{"compound": "P on Mo's site in free-standing monolayer 2H-MoS2", "method": "r2SCAN+rVV10+SOC", "remark": "such values missed their lab check", "transition level above valence band (+1/0) [eV]": 0.07, "transition level below conduction band (+1/0) [eV]": 1.66, "transition level relative to the vacuum level (+1/0) [eV]": -6.06, "transition level above valence band (0/-1) [eV]": 0.97, "transition level below conduction band (0/-1) [eV]": 0.76, "transition level relative to the vacuum level (0/-1) [eV]": -5.16}
{"compound": "cobalt monoaluminide (CoAl)", "space_group": "Pm-3m", "system": "Al lattice sites left vacant at random, defect concentration 6% on the Al sublattice, 2.8 per 100 sites overall, FM starting configuration", "method": "r2SCAN on PBEsol geometries", "remark": "this functional tends to overestimate metals' moments", "density of states at the Fermi level [states/(eV atom)]": 0.22}
{"compound": "Ta4N5", "space_group": "I4/m", "system": "solute V atoms, chemical potentials bounded by the elemental phases or spontaneous vacancy formation, competing compounds not considered", "method": "r2SCAN meta-GGA", "remark": "not checked against measurements", "equilibrium activation energy of diffusion as an interstitial, from its most stable site (Ta-rich) [eV]": 5.22, "equilibrium activation energy of diffusion as an interstitial, from its most stable site (N-rich) [eV]": 7.18}
{"compound": "fluorinated monoclinic ZrO2(-111) surface at a F coverage of 18.0 nm⁻²", "system": "reaction Zr(HCOO)* + 3 F* → Zr vacancy + ZrF3(HCOO)(g) at a top Zr atom (originally bonded to 6 F; already out on the surface, 6.4 Å from its lattice site), on a reconstructed surface, cell area 1.33 nm²", "method": "ωB97M-V//r2SCAN+rVV10", "remark": "not checked against measurements; includes a rearrangement of the surface; the surface has many rebuilt forms, and lower ones may exist; the surface is metastable, as it has a lower form", "desorption energy of the etch product [eV]": 3.23}
{"compound": "aluminium nitride (AlN)", "system": "vacancy-Ga pair (V_Al–Ga_Al), net magnetization 2 μB (q = -1), 1 μB (q = -2)", "method": "HISS", "remark": "such values missed their lab check", "vertical emission energy if radiative (electron capture at charge -1) [eV]": 2.85, "vertical photoionization energy (electron release from charge -2) [eV]": 4.62, "vertical emission energy if radiative (hole capture at charge -2) [eV]": 2.00, "vertical photoionization energy (hole release from charge -1) [eV]": 3.77}
{"compound": "amorphous In-Ga oxide (In:Ga = 3:1)", "system": "O atom (neighbours In at 2.05 Å (which has 5 O), In at 2.08 Å (5 O), In at 2.12 Å (6 O)), defect-free, quenched sample 5, 1 eV broadening, energy scale calibrated to ZnO's measured peak", "method": "r2SCAN with a full core hole", "remark": "such values missed their lab check; a learned potential made the glass", "onset of the O K-edge absorption (where the cross-section reaches 0.25 Mb) [eV]": 531.61, "centroid of the O K-edge absorption (over 528 to 548 eV) [eV]": 538.32, "peak energy of the O K-edge absorption (1st of 4 peaks) [eV]": 533.6, "peak energy of the O K-edge absorption (2nd of 4 peaks) [eV]": 536.2, "peak energy of the O K-edge absorption (3rd of 4 peaks) [eV]": 540.6, "peak energy of the O K-edge absorption (4th of 4 peaks) [eV]": 543.4}
{"compound": "a-InGaZnO (In:Ga:Zn = 3:1:1)", "system": "In atom (with a share of the trapped electrons; neighbours O at 2.16, 2.18, 2.31 and 2.57 Å; nearest metal Zn at 2.68 Å; 2.62 Å from the defect) at an O vacancy holding one H (charge -1; as H on metal; the missing O was bonded to 2 In and 2 Zn; nearest metals Zn at 1.8 Å, Zn at 1.9 Å, In at 2.1 Å, In at 2.6 Å and Zn at 3.7 Å)", "method": "LAK on r2SCAN geometries", "remark": "such values missed their lab check, which had only other elements; a learned potential made the glass; it may ionize in a larger cell; metals trap two of the electrons, and in HSE06 such forms are almost never as stable as charge +1", "quadrupole coupling C_Q of ¹¹⁵In [MHz]": -292, "field-gradient asymmetry η": 0.64}
{"compound": "clean GaSb (110)", "system": "reaction Zn(CH3)2(g) → ZnCH3* + CH3* (dissociative adsorption; ZnCH3 goes to the Sb atom and CH3 to the Ga atom) at two bonded surface atoms (bare Ga and bare Sb), 1.58 nm² slab cell", "method": "transition-state theory on r2SCAN+rVV10", "remark": "this method missed its lab check on barriers", "log10 of the rate of crossing the barrier in s⁻¹ (from the gas at 1 Torr, per free site, 550 °C)": 4.4, "log10 of the rate of crossing the barrier in s⁻¹ (from the gas at 1 Torr, per free site, 700 °C)": 4.1, "log10 of the rate constant of crossing the barrier in s⁻¹ (from the adsorbed state, 400 °C)": 10.7, "log10 of the rate constant of crossing the barrier in s⁻¹ (from the adsorbed state, 550 °C)": 11.1, "log10 of the rate constant of crossing the barrier in s⁻¹ (from the adsorbed state, 700 °C)": 11.3}
{"compound": "short-circuited metal-insulator-metal stack (metal: Ta(110), insulator: wurtzite Ga0.67Sc0.33N(0001))", "system": "8 cation planes thick, ordered alloy with zigzag chains of the rarer cation, bcc Ta strained to fit the film, single domain, at the interface that the polarization points toward", "method": "r2SCAN+rVV10", "remark": "not checked against measurements; the electrode is strained by up to 6.4%; an interface reacted; the film reconstructed here", "distance from the film's outermost cations to the electrode's first plane [Å]": 2.18, "buckling of the electrode's first plane [Å]": 0.64, "Bader charge of the nearer half of the electrode [e/nm²]": 9.83, "mean Bader charge of the film's outermost N [e]": -1.71, "greatest height of the film's N beyond its outermost cations [Å]": 3.22}
{"compound": "Au(C2O4)2⁻ (aq)", "system": "square planar, singlet, ligand bound by 4 carboxyl O; ligand, in any protonation state: oxalate", "method": "B3LYP-D4/C-PCM with 12 explicit outer waters", "mean bond length from Au to the ligand's carboxyl O [Å]": 2.006, "number of hydrogen bonds donated to the outer waters": 0.00, "number of hydrogen bonds accepted from the outer waters": 5}
{"compound": "a-InGaZnO (In:Ga:Zn = 1:4:1)", "system": "O atom (bonded to 2 Ga and 1 Zn; 3.94 Å from the defect) at interstitial H (charge +1; as a hydroxyl; nearest metals Ga at 2.3 Å, Ga at 2.4 Å, Zn at 2.5 Å, Zn at 2.6 Å and Ga at 3.1 Å)", "method": "r2SCAN meta-GGA", "remark": "such values missed their lab check; a learned potential made the glass; the sign means little, as η is near 1", "quadrupole coupling C_Q of ¹⁷O [MHz]": 4.51, "field-gradient asymmetry η": 0.91}
{"compound": "luzonite Ga3AlAs4", "space_group": "P-43m", "system": "Fe in an interstitial position, ordered alloy, chemical potentials referenced to the elemental phases", "method": "HSE06 hybrid DFT", "remark": "a lower state may be missing; a hybrid suits this metal reservoir poorly; not checked against measurements", "formation energy with Fermi level in mid gap [eV]": 1.75, "most stable charge with Fermi level in mid gap [e]": 1, "formation energy with Fermi level at valence band top (charge +2) [eV]": 0.67, "formation energy with Fermi level at valence band top (charge +1) [eV]": 0.91, "formation energy with Fermi level at valence band top (charge 0) [eV]": 2.50}
{"compound": "tungsten silicide (WSi2)", "space_group": "I4/mmm", "system": "vacancy-mediated migration of Os, on the W sublattice, in a pair with one W vacancy", "method": "optB86b-vdW on r2SCAN geometries", "remark": "not checked against measurements; an upper bound; activation energies built on it missed their lab check", "migration barrier (within the (001) plane) [eV]": 6.50, "upper bound on the migration barrier (in all three dimensions) [eV]": 8.33, "top of the highest hop in which the guest moves (above the lowest guest-vacancy pair) [eV]": 5.24}
{"compound": "the reaction MoO2F2* → MoOF2* + O* on Mo(110) precovered with 10.7 O per nm²", "system": "1.12 nm² cell", "method": "r2SCAN+rVV10//rev-vdW-DF2", "remark": "the same calculation in rev-vdW-DF2 missed its lab check on clean surfaces' barriers; the layer has a lower arrangement that the search missed; the barrier may be far too high, as the path may not begin at the reactant's lowest pose; the layer rearranges into a higher form than its reference, and a lower one may exist", "energy of the transition state relative to the gas-phase reactant [eV]": -2.01}
{"compound": "an O vacancy with added NH near the interface of amorphous HfO2 on amorphous In2O3", "system": "5.4 Å into the amorphous HfO2 from interface 1", "method": "HSE06 hybrid DFT", "remark": "one site in one model; the passivant doesn't stay bonded at the defect; its depth differs with its charge; this method missed its lab check", "isotropic N-14 hyperfine coupling of the atom with the most spin (charge state +4) [MHz]": 23.0}
{"compound": "adsorbed AlH on θ-CuAl2(101) with mixed Al/Cu termination", "method": "RPBE//rev-vdW-DF2", "remark": "the same calculation in rev-vdW-DF2 missed its lab check", "formation energy (against Al(s) and H2(g)) [eV]": 0.10}
{"compound": "second transition state in the aqueous cleavage of the Si-C bond of Si(OH)3-CH2Si(OH)3 (a cluster model of SiC or SiCO) by HF", "system": "3 further explicit waters, etchant at 1 mol/L, associative path; at this point: Si-C breaks and 3 H transfers", "method": "B3LYP-D4/C-PCM", "Si-C distance (bond to the leaving group) [Å]": 2.873, "magnitude of the imaginary frequency [cm-1]": 218}
{"compound": "tungsten mononitride (WN)", "space_group": "Pm-3m", "system": "solute Bi atoms, chemical potentials bounded by the elemental phases or spontaneous vacancy formation, competing compounds not considered", "method": "optB86b-vdW on r2SCAN geometries", "remark": "not checked against measurements; this route is in doubt", "equilibrium activation energy of diffusion as an interstitial, from its most stable site (W-rich) [eV]": 4.61, "equilibrium activation energy of diffusion as an interstitial, from its most stable site (N-rich) [eV]": 5.70}
{"compound": "transition state for the oxidative addition reaction IrCl3 + SiH2Cl2 → Ir(SiH2Cl)Cl4 in the gas phase", "system": "via the spin-triplet route", "method": "ωB97X-D3(BJ)", "magnitude of the imaginary frequency [cm-1]": 119, "total Hirshfeld charge on the first reactant's atoms [e]": -0.11, "net spin population on the first reactant's atoms": 2.01}
{"compound": "reaction C5H6* → C5H5* + H* on the Al-terminated NiAl(100) surface", "method": "RPBE//rev-vdW-DF2", "remark": "not checked against measurements", "reaction energy (each species adsorbed separately) [eV]": -0.05}
{"compound": "O vacancy near the SiO2/4H-SiC interface on the polar basal-plane faces", "system": "2.6 Å into the amorphous SiO2 from interface 1, the Si face (0001) of 4H-SiC against SiO2", "method": "HSE06 hybrid DFT", "remark": "one site in one model; shallow levels aren't counted", "stable charge with the Fermi level at the VBM of 4H-SiC [e]": 2, "stable charge with the Fermi level at the CBM of 4H-SiC [e]": 0.00}
{"compound": "Al-for-Co substitution at the CSL interface of B20 CoSi(001) and TiN(111) (Ti-terminated)", "system": "substituting at the Co site of greatest compression, areal density one solute per 1.15 nm², 6:15 cell matching, rotation angle 0°, TiN in-plane strains of 1.5% and -2.4%", "method": "r2SCAN meta-GGA", "remark": "not checked against measurements; an idealized interface, with no sites tried inside the TiN; r2SCAN probably overstates its magnetism; the host has moments that may be an artifact; the interface was relaxed in a higher electronic state", "segregation energy from a substitutional site in bulk CoSi (negative if bound) [eV]": 0.13}
{"compound": "clean cubic TaN(100) in a distorted geometry", "system": "C atom (bonded to 3 H and N; C-N 1.45 Å) of intact adsorbed Sn(NMe2)4, adsorbate coverage of 0.65 per nm²", "method": "r2SCAN ΔSCF on r2SCAN+rVV10 geometries", "remark": "not checked against measurements; the thin slab distorts; the surface is metastable, as it has a lower form; the slab is probably too thin, so it may be 0.4 eV off; at best metastable, as a reacted form is lower; the hole is probably overscreened in this small cell; a charge-transfer final state, so the main line may lie higher", "core-level C 1s binding-energy shift (relative to C bonded to 3 H and N in gaseous Sn(NMe2)4, after adding the adsorbate-free surface's work function) [eV]": -0.95, "final-state (screening) part of the C 1s shift (relative to C bonded to 3 H and N in gaseous Sn(NMe2)4, after adding the adsorbate-free surface's work function) [eV]": -1.17}
{"compound": "HN(CH3)2* dissociation to N(CH3)2* + H* at the (111) surface of platinum", "method": "rev-vdW-DF2", "N-H distance in the transition state (breaking bond) [Å]": 1.88, "magnitude of the transition state's imaginary frequency (rigid slab) [cm-1]": 435, "net Bader charge on the adsorbate in the transition state [e]": 0.06, "zero-point correction to the forward barrier [eV]": -0.25}
{"compound": "Ni(PF3)4 adsorbed on Ni/Si-terminated NiSi(111) precovered with 3.9 I per nm²", "system": "1.54 nm² cell", "method": "RPBE//rev-vdW-DF2", "remark": "the same calculation in rev-vdW-DF2 missed its lab check on clean surfaces", "adsorption energy (negative if bound) [eV]": 0.30, "change in adsorption energy from the clean surface (positive if weaker) [eV]": 0.05}
{"compound": "cleavage of the Ga–N bond by HF in water for the GaCl2(H2O)-NH2 cluster model of GaN", "system": "3 additional explicit H₂O, etchant at 1 mol L⁻¹, path starting with binding of the new group at the metal center", "method": "ωB97M-V/C-PCM//B3LYP-D4", "remark": "this method missed its lab check; the change with temperature is unreliable; the metal has fewer neighbors than in many solids, so may react far more easily than its film; the metal may hold too few waters; ωB97M-V's barriers on metals are below measured ones", "log10 of the Eyring rate per bond in s⁻¹ (80 °C, 1 mol/L of etchant)": 5.9}
{"compound": "Si-Si bond-breaking attack of OH⁻(aq) on the Si(SiH3)2(OH)-SiH3 cluster model of silicon", "system": "2 added explicit waters, c(etchant) = 1 mol/L, along the associative path", "method": "DLPNO-CCSD(T)/CBS//B3LYP-D4 plus ωB97M-V/SMD solvation", "remark": "this method missed its lab check", "Gibbs energy barrier at 25 °C (largest rise from the reactants or any minimum reached first) [kJ/mol]": 64.0, "log10 of the Eyring rate per bond in s⁻¹ (25 °C, 1 mol/L of etchant)": 1.6}
{"compound": "NH(ads) + O(ads) → OH(ads) + N(ads) on Co/Si-terminated CoSi2(110)", "method": "rev-vdW-DF2", "N-H distance in the transition state (breaking bond) [Å]": 1.57, "H-O distance in the transition state (forming bond) [Å]": 1.10, "magnitude of the transition state's imaginary frequency (rigid slab) [cm-1]": 331, "net Bader charge on the adsorbate in the transition state [e]": -2.82, "zero-point correction to the forward barrier [eV]": -0.09}
{"compound": "amorphous ternary oxide containing gallium and zinc in a mole ratio of 5 to 1", "system": "O atom (bonded to 3 Ga; 3.50 Å from the defect) at interstitial H (charge -1; as a hydroxyl; nearest metals Ga at 2.4 Å, Ga at 2.5 Å, Ga at 2.9 Å, Ga at 3.0 Å and Ga at 3.2 Å)", "method": "LAK on r2SCAN geometries", "remark": "such values missed their lab check; a learned potential made the glass; metals trap two of the electrons; includes a lasting rearrangement of the glass", "quadrupole coupling C_Q of ¹⁷O [MHz]": 5.98}
{"compound": "gaseous IrO2I", "system": "name: iododioxoiridium", "method": "G0W0@ωB97X-D3(BJ)//ωB97X-D3(BJ)", "remark": "not checked against measurements", "binding energy of occupied level 7 (counted from the highest, with levels of like energy grouped) [eV]": 13.8, "binding energy of occupied level 8 (counted from the highest, with levels of like energy grouped) [eV]": 14.3, "binding energy of occupied level 9 (counted from the highest, with levels of like energy grouped) [eV]": 15.8, "binding energy of occupied level 10 (counted from the highest, with levels of like energy grouped) [eV]": 16.4, "binding energy of occupied level 11 (counted from the highest, with levels of like energy grouped) [eV]": 16.8, "binding energy of occupied level 12 (counted from the highest, with levels of like energy grouped) [eV]": 21.9}
{"compound": "adsorbate-free α-Al2O3(1-102)", "system": "etch step COF2(g) → COF (on 1 Al and 1 O) + F (on 1 Al) (COF2 breaking its C-F bond), periodic slab with a lateral area of 1.22 nm²", "method": "rev-vdW-DF2//r2SCAN+rVV10", "remark": "not checked against measurements", "adsorption energy before reaction (negative if bound) [eV]": -0.39, "reaction energy (from the separated reactants to the product) [eV]": -2.48}
{"compound": "non-crystalline La2Si2O7", "system": "reaction La-O + NH3 → La-NH2 + H-O of one molecule with one La-O bond, at one typical 2.64 Å bond of the attacked LaO8 unit, leaving-group O attached to 1 Si and 3 La, its other bonds at 94°, 98° and 113° to this one", "method": "rev-vdW-DF2 on r2SCAN+rVV10 geometries", "remark": "barely checked against measurements; a learned potential made the glass; other bonds change too; probably about 0.2 eV too low, to judge by coupled cluster on molecules; the search is unsure in glasses with a metal; the attacked bond doesn't fully break; a higher saddle may lie on the way", "transition-state energy (relative to the free gas and the empty glass) [eV]": 1.77, "activation barrier (from the molecule's lowest state beside the bond) [eV]": 1.50}